Relaxed structures from a DFT study of interstitial H in amorphous In-Sb oxide (In:Sb = 5:1)

They can include metastable forms and reference structures, such as a clean host or a free molecule. Learned potentials proposed many of the starting structures, and made any amorphous part.

A periodic cell (HIn50O100Sb10, charge -1), relaxed in r2SCAN:
161
Lattice="12.7472 0 0 0 12.7472 0 0 0 12.7472" pbc="T T T"
O 10.295 1.375 0.001
In 12.311 2.295 0.004
O 0.992 10.059 0.077
Sb 0.042 5.524 0.204
O 9.497 7.12 0.253
O 3.486 7.569 0.284
H 1.987 1.481 0.435
In 2.9 2.931 0.373
O 0.943 3.816 0.569
O 5.927 11.499 0.619
O 2.963 12.236 0.723
O 5.426 1.84 0.987
In 7.61 7.453 0.991
O 8.834 4.07 1.177
O 1.197 6.689 1.32
In 0.968 11.959 1.301
In 1.977 8.738 1.358
O 7.842 0.342 1.54
In 9.148 2.05 1.598
O 11.513 5.403 1.687
O 4.085 9.669 1.745
In 4.398 5.712 1.754
O 11.427 8.808 1.758
O 5.786 7.177 1.901
O 11.526 12.061 1.939
O 6.043 4.303 2.014
O 11.604 2.284 2.101
O 7.494 9.182 2.09
In 4.412 11.758 2.118
In 7.856 11.142 2.169
O 3.591 3.321 2.336
In 10.582 7.093 2.575
O 1.018 10.395 2.743
Sb 5.329 2.542 2.891
O 8.536 6.666 2.931
O 0.893 0.513 3.073
In 7.969 4.631 3.084
In 5.658 8.956 3.066
In 11.369 10.289 3.205
O 4.427 0.795 3.34
O 7.292 2.525 3.348
O 0.963 4.314 3.325
Sb 11.668 0.764 3.407
In 11.738 3.969 3.435
In 1.135 6.367 3.414
O 9.705 1.159 3.455
O 3.409 5.841 3.533
O 2.23 8.245 3.477
O 6.057 11.097 3.452
O 9.398 11.115 3.471
O 3.405 11.149 4.026
O 9.83 4.336 4.121
O 11.97 6.626 4.12
In 2.744 3.895 4.271
O 10.119 8.622 4.296
In 2.473 0.464 4.479
Sb 1.86 9.954 4.473
O 4.785 3.243 4.68
O 11.477 12.046 4.716
O 11.887 2.113 4.82
O 5.193 8.211 4.905
In 8.279 1.406 4.951
In 8.433 7.419 4.976
O 12.713 9.582 4.982
O 7.413 5.463 5.136
In 5.324 11.916 5.219
O 2.063 2.28 5.335
In 3.531 7.083 5.28
O 7.633 9.325 5.316
In 9.205 10.635 5.44
O 6.399 0.905 5.508
O 1.875 5.743 5.498
In 11.499 7.962 5.734
O 1.567 11.576 5.69
O 2.57 8.89 5.946
O 3.831 0.316 6.195
In 9.975 4.495 6.195
O 12.129 4.523 6.244
In 12.406 11.321 6.43
In 4.974 2.123 6.536
In 0.322 2.483 6.541
O 9.141 2.562 6.465
O 9.957 6.664 6.457
O 8.711 12.417 6.469
O 4.788 5.938 6.738
In 6.107 8.931 6.659
O 10.624 9.861 6.809
Sb 6.741 5.456 6.969
O 5.848 10.971 7.037
Sb 0.829 5.558 7.146
O 7.414 7.302 7.081
O 0.145 7.375 7.137
O 6.356 3.592 7.205
O 1.661 3.861 7.539
In 10.064 1.007 7.569
O 0.902 0.775 7.683
In 2.603 12.412 7.773
O 8.493 4.932 7.87
O 2.496 6.742 7.86
In 1.685 8.753 7.88
O 11.318 12.148 8.042
O 4.741 8.37 8.138
O 11.5 2.409 8.179
O 0.116 10.182 8.226
In 7.327 12.143 8.221
O 6.085 1.168 8.34
O 3.763 2.469 8.323
O 2.808 10.44 8.299
In 9.306 6.96 8.548
Sb 4.27 6.494 8.642
In 7.669 3.065 8.809
Sb 10.956 10.232 8.828
O 8.525 1.101 8.95
O 12.737 5.321 8.901
O 6.12 5.81 8.914
O 10.912 8.289 9.035
In 4.601 10.349 9.227
O 9.141 10.759 9.168
O 3.959 12.643 9.38
In 2.134 3.431 9.532
In 12.645 0.703 9.562
Sb 4.829 1.675 9.748
O 3.443 5.08 9.729
O 6.512 10.81 9.657
In 11.337 3.892 9.768
O 8.206 8.11 9.901
In 12.354 7.028 10.018
O 1.339 8.256 9.954
O 10.348 5.84 10.076
O 1.429 12.142 10.236
O 6.061 3.103 10.326
O 9.259 3.394 10.34
O 0.325 2.632 10.428
O 10.851 0.262 10.454
O 4.555 7.327 10.465
In 6.661 7.045 10.642
In 1.123 10.15 10.741
O 11.651 10.24 10.765
O 3.252 2.186 10.927
In 8.046 10.17 10.92
In 9.14 1.362 10.963
O 3.644 10.338 11.153
O 1.153 5.577 11.328
O 5.239 0.564 11.385
In 3.149 12.491 11.429
In 3.071 6.226 11.522
O 7.945 12.37 11.515
O 11.43 4.268 12.006
In 9.45 5.128 12.061
O 7.261 5.604 12.059
O 12.05 7.188 12.075
O 6.685 8.708 12.058
In 10.943 12.048 12.33
O 7.606 2.142 12.354
O 0.08 0.272 12.487
In 6.258 3.766 12.481
In 10.828 8.78 12.519
In 4.747 9.263 12.55
O 9.539 10.412 12.538
Sb 6.65 0.45 12.724
O 4.154 4.645 12.651

A periodic cell (HIn50O100Sb10, charge -1), relaxed in HSE06:
161
Lattice="12.7472 0 0 0 12.7472 0 0 0 12.7472" pbc="T T T"
O 0.981 10.053 0.073
Sb 0.024 5.535 0.221
O 9.404 7.059 0.195
O 3.433 7.6 0.242
H 2.009 1.478 0.407
In 2.866 2.952 0.399
O 0.909 3.816 0.57
O 5.908 11.539 0.656
O 2.923 12.236 0.718
O 5.466 1.854 1.001
In 7.596 7.471 1.027
O 8.864 4.012 1.201
O 1.151 6.708 1.342
In 1.969 8.735 1.347
In 0.929 11.941 1.297
O 7.853 0.326 1.537
In 9.178 1.999 1.594
O 11.507 5.414 1.706
O 4.082 9.674 1.717
In 4.436 5.65 1.807
O 11.31 8.784 1.803
O 5.747 7.183 1.859
O 6.071 4.288 2.04
O 11.519 12.049 1.983
O 11.602 2.256 2.09
O 7.433 9.213 2.077
In 4.37 11.759 2.109
O 3.617 3.335 2.342
In 7.785 11.169 2.264
In 10.592 7.053 2.686
O 1.014 10.371 2.721
Sb 5.343 2.532 2.902
O 8.527 6.658 2.937
In 5.602 8.949 3.05
O 0.888 0.494 3.071
In 8.011 4.603 3.087
In 11.319 10.29 3.217
O 4.424 0.8 3.322
O 0.97 4.331 3.339
Sb 11.673 0.747 3.408
O 7.286 2.522 3.385
In 11.759 3.928 3.408
In 1.151 6.374 3.426
O 9.714 1.163 3.468
O 2.233 8.253 3.467
O 6.004 11.083 3.474
O 9.353 11.087 3.524
O 3.417 5.839 3.554
O 3.374 11.152 4.008
O 9.883 4.394 4.124
O 12.018 6.655 4.165
In 2.747 3.892 4.278
O 10.107 8.578 4.329
Sb 1.841 9.956 4.45
In 2.464 0.466 4.472
O 4.776 3.216 4.682
O 11.452 12.057 4.721
O 11.921 2.116 4.79
O 5.173 8.221 4.898
O 12.691 9.593 4.947
In 8.295 1.407 4.973
In 8.43 7.405 5.007
O 7.431 5.453 5.153
In 5.307 11.921 5.226
O 2.044 2.279 5.31
In 3.524 7.09 5.299
O 7.641 9.307 5.344
O 6.412 0.888 5.503
O 1.889 5.745 5.518
In 9.174 10.64 5.495
O 1.555 11.578 5.662
In 11.506 7.974 5.76
O 2.535 8.892 5.924
O 3.827 0.324 6.184
In 9.999 4.501 6.2
O 12.142 4.534 6.284
O 9.208 2.554 6.438
In 12.401 11.319 6.39
In 5.007 2.113 6.539
In 0.326 2.497 6.536
O 9.967 6.665 6.489
O 8.712 12.429 6.507
O 4.805 5.952 6.749
In 6.096 8.922 6.652
O 10.613 9.858 6.805
Sb 6.749 5.454 6.976
O 5.857 10.963 7.011
O 7.401 7.292 7.075
O 0.157 7.373 7.142
O 6.376 3.592 7.214
Sb 0.844 5.567 7.159
O 1.668 3.87 7.533
In 10.068 1.026 7.631
O 0.953 0.82 7.704
In 2.618 12.413 7.766
O 8.493 4.932 7.873
O 2.518 6.766 7.865
In 1.689 8.77 7.875
O 11.339 12.162 8.002
O 0.115 10.178 8.135
O 11.514 2.436 8.175
O 4.765 8.37 8.158
In 7.318 12.161 8.205
O 6.067 1.143 8.335
O 3.796 2.469 8.315
O 2.838 10.448 8.272
Sb 4.283 6.499 8.647
In 9.337 6.966 8.56
Sb 10.983 10.265 8.795
In 7.665 3.119 8.852
O 0.042 5.345 8.923
O 6.118 5.802 8.911
O 8.495 1.158 8.956
O 10.913 8.335 9.085
O 9.172 10.78 9.146
In 4.61 10.354 9.227
O 3.96 12.645 9.385
In 2.174 3.411 9.499
In 12.694 0.729 9.554
O 6.529 10.811 9.62
Sb 4.832 1.661 9.744
O 3.427 5.095 9.722
In 11.375 3.907 9.768
O 8.186 8.083 9.881
O 1.301 8.307 9.936
O 10.382 5.835 10.046
In 12.358 7.044 10.027
O 6.056 3.083 10.322
O 1.453 12.155 10.253
O 10.861 0.392 10.38
O 0.358 2.655 10.414
O 9.269 3.42 10.369
O 4.572 7.293 10.47
In 6.673 7.005 10.66
O 11.708 10.415 10.657
In 1.118 10.175 10.755
O 3.276 2.194 10.91
In 8.057 10.137 10.854
In 9.119 1.382 10.967
O 3.687 10.346 11.149
O 5.251 0.572 11.391
O 1.149 5.632 11.379
In 3.177 12.482 11.437
In 3.087 6.202 11.534
O 7.952 12.358 11.523
O 11.427 4.278 12.016
O 7.244 5.519 12.022
O 6.678 8.684 12.047
In 9.423 5.066 12.053
O 12.012 7.188 12.08
In 10.96 12.018 12.158
O 7.599 2.125 12.345
O 9.6 10.362 12.391
O 0.047 0.262 12.489
In 6.231 3.723 12.481
In 4.739 9.219 12.534
In 10.733 8.68 12.587
Sb 6.663 0.438 12.726
O 10.293 1.331 12.729
In 12.288 2.284 12.744
O 4.142 4.64 12.684

A periodic cell (HIn50O100Sb10, charge -1), relaxed in r2SCAN:
161
Lattice="12.7472 0 0 0 12.7472 0 0 0 12.7472" pbc="T T T"
O 10.213 1.168 0.074
O 0.957 10.232 0.15
Sb 0.243 5.315 0.187
In 3.159 2.574 0.354
O 9.466 7.064 0.393
O 5.206 1.949 0.531
O 1.065 3.453 0.506
O 5.599 11.596 0.514
O 2.817 0.247 0.612
In 7.485 7.49 1.058
O 8.968 4.058 1.178
O 1.555 6.4 1.202
In 1.967 8.73 1.176
In 0.914 12.099 1.35
O 7.504 0.427 1.642
In 9.04 2.007 1.611
O 3.98 9.731 1.607
O 11.761 5.385 1.715
O 5.49 7.278 1.713
O 11.569 8.679 1.8
In 4.483 5.485 1.939
O 6.197 4.335 1.996
In 4.099 11.772 2.042
O 11.443 2.27 2.097
O 7.246 9.252 2.079
O 11.58 11.953 2.061
O 3.182 3.424 2.286
H 2.217 3.68 2.282
In 7.661 11.21 2.263
In 10.605 6.953 2.663
O 1.962 11.037 2.82
O 8.458 6.772 2.936
In 8.052 4.721 3.038
O 0.726 0.716 3.084
In 5.382 9.024 3.109
O 1.979 8.335 3.204
In 11.163 10.188 3.169
In 1.202 6.36 3.341
Sb 11.534 0.751 3.441
O 9.596 1.014 3.434
Sb 5.635 2.187 3.368
In 11.802 3.911 3.416
O 1.038 4.284 3.35
O 5.904 11.201 3.37
O 3.995 0.44 3.517
O 9.283 11.058 3.461
O 7.623 2.748 3.563
O 3.408 5.882 3.643
O 9.991 4.662 4.038
O 12.104 6.678 4.148
O 10.135 8.552 4.238
Sb 1.977 9.898 4.428
In 2.226 0.567 4.529
In 2.756 3.964 4.517
O 3.893 10.193 4.517
O 12.72 9.74 4.696
O 11.761 2.164 4.813
O 4.722 3.272 4.827
O 5.419 7.889 4.877
O 11.283 12.134 4.857
In 8.389 7.511 5.001
O 6.261 1.06 5.067
In 8.351 1.474 5.064
O 7.587 5.437 5.221
In 5.113 11.906 5.169
O 1.93 2.352 5.439
In 3.612 7.027 5.428
O 7.671 9.44 5.379
In 9.204 10.795 5.494
O 1.891 5.674 5.596
O 1.695 11.53 5.595
In 11.573 8.037 5.697
O 2.223 8.555 5.839
In 9.928 4.631 6.131
O 3.769 0.408 6.226
O 12.083 4.547 6.325
In 12.481 11.439 6.368
O 9.223 2.639 6.53
O 9.971 6.78 6.461
O 8.579 12.545 6.504
In 4.913 2.171 6.634
In 0.187 2.525 6.585
In 6.063 8.979 6.589
O 10.612 9.864 6.741
O 4.781 5.822 6.801
Sb 6.78 5.474 6.995
O 5.806 11.029 7.012
O 7.381 7.347 7.085
O 6.447 3.583 7.209
Sb 0.808 5.546 7.22
O 0.068 7.342 7.213
O 0.744 0.617 7.459
In 9.99 1.03 7.709
O 1.564 3.826 7.688
In 2.533 12.402 7.737
O 8.544 4.997 7.918
In 1.656 8.718 7.882
O 2.478 6.699 7.961
O 4.669 8.343 8.031
O 0.107 10.187 8.031
O 11.246 12.148 7.994
O 2.829 10.407 8.123
O 6.015 1.145 8.21
O 11.496 2.377 8.237
In 7.258 12.131 8.272
O 3.741 2.602 8.4
In 9.322 7.011 8.538
Sb 4.299 6.478 8.68
Sb 10.97 10.277 8.743
In 7.706 3.172 8.885
O 6.172 5.804 8.925
O 8.402 1.131 9.032
O 12.721 5.343 8.997
O 10.891 8.358 9.079
In 4.567 10.39 9.14
O 9.138 10.798 9.136
O 3.892 12.701 9.267
In 12.623 0.729 9.471
Sb 4.838 1.702 9.695
In 2.054 3.597 9.737
O 6.483 10.742 9.652
In 11.331 3.897 9.799
O 3.556 5.069 9.806
O 8.237 8.119 9.915
O 1.245 8.326 9.94
In 12.299 7.077 10.031
O 10.343 5.88 10.147
O 1.4 12.165 10.095
O 6.095 3.071 10.324
O 10.817 0.401 10.394
O 0.29 2.597 10.427
O 9.293 3.389 10.404
O 4.643 7.35 10.435
O 11.747 10.428 10.607
In 6.71 7.037 10.665
In 1.169 10.191 10.787
In 8.075 10.132 10.895
In 9.066 1.335 11.039
O 3.206 2.13 10.979
O 5.339 0.422 11.098
O 3.557 10.481 11.078
O 1.34 5.324 11.312
In 3.106 12.572 11.304
In 3.209 6.192 11.629
O 7.918 12.294 11.665
O 11.486 4.22 12.047
O 6.71 8.747 12.046
In 9.466 5.122 12.102
O 7.297 5.603 12.069
O 12.222 7.083 12.124
In 10.979 11.938 12.119
O 7.619 2.132 12.418
O 9.679 10.264 12.414
O 0.045 0.253 12.453
O 3.213 8.014 12.491
In 4.788 9.415 12.457
In 6.258 3.784 12.573
In 10.844 8.577 12.618
Sb 6.489 0.493 12.675
In 12.151 2.216 12.744
O 4.204 4.66 12.723

A periodic cell (HIn50O100Sb10, charge -1), relaxed in HSE06:
161
Lattice="12.7472 0 0 0 12.7472 0 0 0 12.7472" pbc="T T T"
O 10.206 1.158 0.041
O 4.2 4.667 0.013
O 0.982 10.207 0.145
Sb 0.218 5.319 0.185
O 9.347 7.025 0.281
In 3.162 2.558 0.364
O 5.208 1.938 0.523
O 1.035 3.462 0.508
O 5.571 11.632 0.524
O 2.789 0.24 0.603
In 7.501 7.546 1.103
O 8.988 4.015 1.184
O 1.483 6.438 1.201
In 2.017 8.738 1.176
In 0.88 12.078 1.35
O 7.523 0.422 1.625
In 9.06 1.975 1.59
O 4.01 9.741 1.607
O 11.737 5.382 1.715
O 5.546 7.285 1.775
O 11.433 8.647 1.82
O 6.228 4.352 1.981
In 4.532 5.503 1.952
In 4.079 11.778 2.043
O 11.446 2.228 2.088
O 7.242 9.311 2.073
O 11.575 11.929 2.126
O 3.153 3.383 2.29
H 2.201 3.658 2.271
In 7.667 11.25 2.335
In 10.636 6.911 2.771
O 1.943 11.003 2.782
O 8.494 6.771 2.94
In 8.083 4.717 3.018
O 0.715 0.687 3.093
In 5.391 9.057 3.124
O 1.98 8.34 3.199
In 11.137 10.162 3.195
In 1.213 6.365 3.325
O 9.596 1.029 3.437
Sb 5.652 2.194 3.403
In 11.807 3.873 3.374
O 1.025 4.305 3.355
O 5.906 11.214 3.395
O 3.983 0.426 3.519
Sb 11.533 0.733 3.457
O 9.281 11.05 3.522
O 7.608 2.785 3.624
O 3.41 5.871 3.626
O 10.036 4.705 4.033
O 12.162 6.724 4.189
O 10.145 8.529 4.284
Sb 1.967 9.906 4.412
In 2.225 0.585 4.52
In 2.744 3.96 4.502
O 3.868 10.232 4.481
O 12.718 9.758 4.689
O 11.783 2.175 4.788
O 4.701 3.258 4.841
O 5.374 7.936 4.888
O 11.273 12.175 4.9
In 8.41 7.499 5.034
O 6.267 1.065 5.07
In 8.362 1.484 5.075
O 7.59 5.453 5.227
In 5.09 11.917 5.169
O 1.908 2.358 5.423
In 3.6 7.025 5.419
O 7.68 9.417 5.394
In 9.18 10.796 5.544
O 1.92 5.662 5.615
O 1.696 11.545 5.564
In 11.586 8.052 5.735
O 2.237 8.579 5.83
In 9.952 4.63 6.13
O 3.77 0.426 6.228
O 12.097 4.555 6.358
In 12.501 11.473 6.359
O 9.277 2.635 6.506
O 9.986 6.767 6.485
O 8.572 12.557 6.519
In 4.917 2.181 6.649
In 0.186 2.532 6.584
In 6.067 8.974 6.596
O 10.584 9.848 6.749
O 4.799 5.858 6.802
Sb 6.785 5.479 6.996
O 5.814 11.027 6.979
O 7.379 7.341 7.082
O 6.45 3.593 7.216
Sb 0.828 5.547 7.228
O 0.096 7.336 7.213
O 0.767 0.618 7.475
In 9.991 1.04 7.743
O 1.564 3.827 7.691
In 2.557 12.407 7.73
O 8.535 4.994 7.912
In 1.661 8.732 7.874
O 2.5 6.723 7.961
O 0.092 10.172 7.963
O 11.244 12.151 7.969
O 4.7 8.356 8.065
O 2.832 10.419 8.137
O 5.985 1.132 8.211
O 11.51 2.381 8.231
In 7.234 12.152 8.25
O 3.746 2.595 8.411
In 9.335 7.002 8.548
Sb 4.311 6.487 8.68
Sb 10.974 10.285 8.709
In 7.691 3.211 8.915
O 6.167 5.804 8.913
O 8.377 1.165 9.018
O 0.01 5.358 9.005
O 10.889 8.377 9.096
O 9.153 10.801 9.12
In 4.567 10.372 9.153
O 3.879 12.705 9.281
In 12.643 0.732 9.467
O 6.488 10.75 9.616
Sb 4.83 1.691 9.701
In 2.078 3.583 9.722
In 11.358 3.9 9.792
O 3.538 5.084 9.792
O 8.209 8.097 9.891
O 1.217 8.364 9.931
In 12.297 7.084 10.024
O 10.359 5.86 10.109
O 1.408 12.179 10.141
O 10.81 0.465 10.349
O 6.079 3.052 10.314
O 0.314 2.601 10.407
O 9.305 3.389 10.399
O 4.652 7.319 10.44
O 11.774 10.527 10.516
In 6.716 7.006 10.681
In 8.076 10.108 10.843
In 1.145 10.211 10.79
In 9.042 1.342 11.025
O 3.222 2.137 10.99
O 5.338 0.424 11.1
O 3.591 10.466 11.087
O 1.34 5.342 11.343
In 3.132 12.553 11.317
In 3.217 6.17 11.629
O 7.909 12.291 11.655
O 11.479 4.213 12.043
O 7.289 5.485 11.961
O 6.71 8.734 12.039
In 10.953 11.937 12.018
In 9.435 5.07 12.07
O 12.163 7.061 12.109
O 9.716 10.228 12.309
O 7.606 2.117 12.404
O 12.737 0.229 12.475
In 4.807 9.411 12.466
In 6.237 3.759 12.577
O 3.293 7.954 12.561
In 10.76 8.498 12.646
Sb 6.49 0.486 12.671
In 12.143 2.206 12.742

A periodic cell (In50O100Sb10), relaxed in r2SCAN:
160
Lattice="12.7472 0 0 0 12.7472 0 0 0 12.7472" pbc="T T T"
O 10.215 1.212 0.014
O 3.547 7.713 0.064
Sb 0.181 5.348 0.168
O 1.104 10.255 0.184
O 9.486 7.097 0.328
In 3.016 2.654 0.387
O 1.028 3.493 0.487
O 5.673 11.557 0.484
O 2.86 0.325 0.634
O 5.37 1.862 0.98
O 8.79 4.043 1.143
In 7.55 7.52 1.053
In 2.047 8.668 1.106
O 1.438 6.492 1.188
In 0.981 12.135 1.407
O 7.737 0.301 1.503
In 9.079 2.009 1.579
O 11.635 5.39 1.641
O 4.004 9.791 1.634
O 11.52 8.754 1.731
In 4.399 5.686 1.777
O 5.653 7.274 1.856
In 4.231 11.872 2.033
O 11.419 2.284 2.065
O 6.014 4.311 2.074
O 7.31 9.251 2.132
O 11.626 11.979 2.098
O 3.531 3.288 2.314
In 7.76 11.182 2.307
In 10.582 7.026 2.555
Sb 5.285 2.536 2.908
O 8.492 6.691 2.908
O 2.209 11.358 2.997
O 0.75 0.804 3.073
In 7.957 4.633 3.069
In 5.426 9.059 3.139
O 0.964 4.37 3.225
O 1.948 8.462 3.164
In 11.193 10.21 3.18
O 4.267 0.807 3.328
O 7.249 2.506 3.324
In 1.164 6.433 3.34
O 5.936 11.277 3.346
In 11.756 3.96 3.377
Sb 11.553 0.808 3.465
O 9.59 1.121 3.452
O 3.338 5.93 3.512
O 9.354 11.141 3.537
O 9.862 4.452 4.027
O 12.023 6.675 4.085
O 10.115 8.587 4.225
In 2.674 3.918 4.256
In 2.354 0.534 4.425
Sb 2.057 9.954 4.462
O 3.989 10.217 4.592
O 4.721 3.272 4.666
O 0.017 9.788 4.672
O 11.79 2.241 4.793
In 8.373 7.467 4.946
O 5.394 7.856 4.86
O 11.337 12.247 4.917
In 8.194 1.431 4.972
O 7.507 5.401 5.154
In 5.276 11.877 5.249
O 1.997 2.326 5.346
O 7.621 9.408 5.307
In 3.599 6.966 5.369
O 6.303 0.922 5.45
O 1.875 5.658 5.513
In 9.197 10.709 5.53
O 1.729 11.539 5.644
In 11.549 8.016 5.672
O 2.259 8.556 5.817
O 3.777 0.36 6.128
In 9.931 4.553 6.111
O 12.082 4.545 6.281
O 9.141 2.589 6.417
O 9.952 6.729 6.405
In 12.512 11.42 6.382
In 4.927 2.146 6.538
In 0.255 2.505 6.525
O 8.603 12.453 6.505
In 6.044 8.929 6.569
O 10.672 9.838 6.736
O 4.772 5.81 6.765
Sb 6.763 5.445 6.958
O 7.387 7.311 7.032
O 5.828 10.96 7.095
O 6.38 3.574 7.187
Sb 0.81 5.539 7.157
O 0.082 7.346 7.167
O 0.799 0.631 7.481
In 10.018 1 7.52
O 1.579 3.821 7.621
In 2.602 12.427 7.727
O 8.519 4.942 7.864
O 2.47 6.686 7.905
In 1.686 8.712 7.871
O 4.656 8.332 8.019
O 11.272 12.125 8.006
O 0.134 10.178 8.102
O 11.481 2.361 8.157
O 2.826 10.423 8.177
O 6.044 1.187 8.33
O 3.692 2.513 8.349
In 7.275 12.149 8.277
In 9.309 6.973 8.498
Sb 4.288 6.461 8.63
In 7.661 3.087 8.823
Sb 10.986 10.244 8.757
O 8.499 1.117 8.944
O 6.159 5.814 8.892
O -0.001 5.317 8.955
O 10.895 8.316 9.043
O 9.155 10.741 9.122
In 4.587 10.344 9.157
O 3.919 12.69 9.34
In 12.605 0.714 9.428
Sb 4.791 1.738 9.724
In 2.006 3.581 9.679
In 11.295 3.884 9.733
O 3.531 5.041 9.74
O 6.47 10.792 9.713
O 8.216 8.093 9.872
In 12.32 7.054 9.986
O 1.306 8.292 9.964
O 10.335 5.853 10.09
O 1.383 12.166 10.151
O 6.039 3.141 10.317
O 10.858 0.304 10.42
O 0.241 2.591 10.395
O 9.257 3.382 10.369
O 4.595 7.346 10.396
In 6.679 7.038 10.641
O 11.724 10.281 10.702
In 1.161 10.187 10.765
In 8.086 10.114 10.869
In 9.111 1.323 10.956
O 3.159 2.208 11.006
O 3.571 10.422 11.127
O 5.205 0.633 11.326
O 1.312 5.344 11.307
In 3.09 12.55 11.345
In 3.189 6.167 11.533
O 7.91 12.321 11.497
O 11.457 4.224 12.011
O 6.736 8.725 12.049
In 9.455 5.13 12.071
O 7.274 5.619 12.068
O 12.186 7.096 12.071
In 10.993 11.944 12.183
O 7.567 2.115 12.338
O 9.622 10.315 12.448
O 0.065 0.248 12.513
In 6.275 3.788 12.484
In 10.852 8.647 12.514
In 4.843 9.427 12.505
Sb 6.597 0.426 12.666
In 12.151 2.221 12.708
O 4.21 4.615 12.68
